First-principles data

Calculations on Ag3AsSe3 (R3c) (-1.5% biaxial strain in the (0001) plane) with PBEsol yield a reciprocal of the direction-averaged inverse hole effective mass of 0.347 m_0, a total energy per atom referenced to zero strain of 1.216 meV atom⁻¹ and an average in-plane stress (σ$_{xx}$ + σ$_{yy}$)/2 (tensile > 0) of -0.467 GPa.

Calculations on Cu2HgSiSeS2Te (Cm) (+3% uniaxial strain along [001], other dimensions held) with PBEsol (remark: doubtful: the gap is so narrow that the bands may be inverted) yield a reciprocal of the direction-averaged inverse hole effective mass of 0.670 m_0.

Calculations on Cd1 O2 S12 Si4 Sr4 Zn1 (P-4) (under uniaxial strain of +3% in the [100] direction) with r²SCAN (remark: doubtful) yield a reciprocal of the direction-averaged inverse hole effective mass of 1.489 m_0.

With LDA, we obtain for Ag1 Cd1 S4 Sb1 (I-4) a reciprocal of the direction-averaged inverse hole effective mass of 0.341 m_0.

With PBEsol, we obtain for Al5Ga2P6As (R3m) (at 4 GPa) a reciprocal of the direction-averaged inverse hole effective mass of 0.381 m_0.

With HSE06+D3(BJ), we obtain for C$_{18}$H$_{16}$N$_4$O$_2$ (P-1) (under 2 GPa) (remark: doubtful) a reciprocal of the direction-averaged inverse hole effective mass of 3.362 m_0.

Calculations on O1-nickel(IV) oxide ([11-20], [1-100] shear strain component = +2.25%) with rev-vdW-DF2 (remark: doubtful) yield a reciprocal of the direction-averaged inverse hole effective mass of 3.199 m_0.

With SCAN, we obtain for Mg2 O4 Sn1 Zn1 (P2/m) (remark: doubtful) a reciprocal of the direction-averaged inverse hole effective mass of 0.848 m_0.

With r²SCAN, we obtain for Ag1 Br7 Rb2 (I4/mmm) (remark: doubtful) a reciprocal of the direction-averaged inverse hole effective mass of 0.394 m_0.

With PBEsol, we obtain for germanium(IV) selenide (P4$_1$2$_1$2) ([100], [001] shear strain component = +4.5%) a reciprocal of the direction-averaged inverse hole effective mass of 0.671 m_0, an optical transition energy (median) of 3.854 eV, a total energy per atom referenced to zero strain of 3.884 meV atom⁻¹ and a τ$_{shear}$ of 1.062 GPa.

With r²SCAN, we obtain for F6 In2 Mn1 Zn1 (Fm-3m) (remark: doubtful) a reciprocal of the direction-averaged inverse hole effective mass of 2.003 m_0.

With EV93, we obtain for C$_8$H$_6$Br$_4$ (P-1) (remark: doubtful) a reciprocal of the direction-averaged inverse hole effective mass of 2.435 m_0.

Calculations on BeCdHgSe3 (P3m1) with r²SCAN yield a reciprocal of the direction-averaged inverse hole effective mass of 0.218 m_0, a Hill-averaged shear modulus G$_H$ of 16.79 GPa, an E$_{VRH}$ of 45.76 GPa, an elastic constant C$_{11}$ of 71.15 GPa and an elastic constant C$_{12}$ of 42.56 GPa.

Calculations on Ca3 Hf1 Mn1 O9 Ti1 (P3m1) with r²SCAN yield a reciprocal of the direction-averaged inverse hole effective mass of 1.251 m_0 and a highest spin moment of any atom of 2.746 μB.

Calculations on Cd1 Cu2 S2 Si1 Te2 (C2) with MS-PBEl yield a reciprocal of the direction-averaged inverse hole effective mass of 0.273 m_0.

Calculations on Ba2 O6 Sn1 Ti1 (P4/mmm) ([001], [110] shear strain component = +5.4%) with GLLB-SC (remark: doubtful) yield a reciprocal of the direction-averaged inverse hole effective mass of 1.276 m_0.

With r2SCAN+D3(BJ), we obtain for Br2 Ge1 La2 (P-3m1) (remark: doubtful) a reciprocal of the direction-averaged inverse hole effective mass of 0.967 m_0.

Calculations on Mo1 S4 Te2 W2 (Cm) (under uniaxial strain of -2% in the [010] direction) with rev-vdW-DF2 yield a reciprocal of the direction-averaged inverse hole effective mass of 0.969 m_0, a total energy per atom referenced to zero strain of 5.016 meV atom⁻¹ and a uniaxial stress (+ tensile, − compressive) of -3.940 GPa.

Calculations on Cr1 H3 Li3 O3 (R3) (at the lattice parameters of Li$_3$MoO$_3$H$_3$) with TASK (remark: doubtful) yield a reciprocal of the direction-averaged inverse hole effective mass of 4.128 m_0.

With LDA, we obtain for Al1 Ga1 In2 P4 (R3m) (+1.6% equibiaxial strain in (0001)) a reciprocal of the direction-averaged inverse hole effective mass of 0.179 m_0.

Calculations on orthorhombic perovskite potassium niobium oxide (under 5 GPa) with r²SCAN (remark: doubtful) yield a reciprocal of the direction-averaged inverse hole effective mass of 1.461 m_0.

Calculations on Ag3 Cu1 S2 (I4$_1$/a) (+1.6% equibiaxial strain in (001)) with PBEsol+D3(BJ) (remark: doubtful) yield a reciprocal of the direction-averaged inverse hole effective mass of 0.645 m_0.

Calculations on B1 O2 Se1 Y1 (Cmc2$_1$) (+2.4% strain along [010], no Poisson relaxation) with r²SCAN (remark: doubtful) yield a reciprocal of the direction-averaged inverse hole effective mass of 0.733 m_0.

Calculations on Mg1 Te2 Zr1 (P6$_3$/mmc) (under 0.5 GPa) with LDA (remark: doubtful: the gap is so narrow that the bands may be inverted) yield a reciprocal of the direction-averaged inverse hole effective mass of 0.947 m_0.

With TASK, we obtain for Cd1 Cl1 I1 (P2$_1$/m) (under uniaxial strain of +1.2% in the [001] direction) (remark: doubtful) a reciprocal of the direction-averaged inverse hole effective mass of 0.810 m_0.

With LDA, we obtain for lithium persulfide (P6$_3$/mmc) (+3% equibiaxial strain in (0001)) a reciprocal of the direction-averaged inverse hole effective mass of 0.865 m_0.

With r2SCAN+D3(BJ), we obtain for C$_3$H$_6$Cl$_6$Si$_3$ (P-1) (under 2 GPa) (remark: doubtful) a reciprocal of the direction-averaged inverse hole effective mass of 2.710 m_0.

With LDA, we obtain for C$_4$H$_{12}$Br$_6$O$_4$Ta$_2$ (P-1) (under 1.5 GPa) (remark: doubtful) a reciprocal of the direction-averaged inverse hole effective mass of 3.314 m_0.

Calculations on Ag2 Be1 Ge1 S4 (I-4) with PBEsol yield a reciprocal of the direction-averaged inverse hole effective mass of 0.503 m_0 and an optical transition energy (median) of 5.097 eV.

Calculations on Mn2 Se4 Si1 (I-42m) with r²SCAN (remark: doubtful: it relaxed to a cell whose proportions differ from the given one's by over 8%) yield a reciprocal of the direction-averaged inverse hole effective mass of 1.519 m_0, a Hill-averaged shear modulus G$_H$ of 13.72 GPa, an E$_{VRH}$ of 36.23 GPa, a highest spin moment of any atom of 4.377 μB and a Hill-averaged Poisson ratio of 0.321.

Calculations on C1 Cl3 F3 Sn1 (C2/m) with r2SCAN+D3(BJ) (remark: doubtful) yield a reciprocal of the direction-averaged inverse hole effective mass of 3.382 m_0.

With PBEsol, we obtain for B7NP6 (I-4m2) a reciprocal of the direction-averaged inverse hole effective mass of 0.314 m_0.